Formula	Symmetry	System	Theory	Result
tetragonal UIrGa₅	P4/mmm	under uniaxial strain of +1.5% in the [100] direction, other dimensions fixed	DFT (PBEsol)	density of states within about 0.2 eV of the Fermi level 0.600 states/eV per atom; energy relative to the unstrained cell 2.975 meV/atom; uniaxial stress, positive in tension 3.566 GPa
rhombohedral H₆SeSBr₂	R3m	-	sX-LDA	calculated smallest direct gap 5.123 eV